Calculations on SnHgS (P2₁/m) with r²SCAN+rVV10 yield an atomic volume of 27.4 Å³/atom.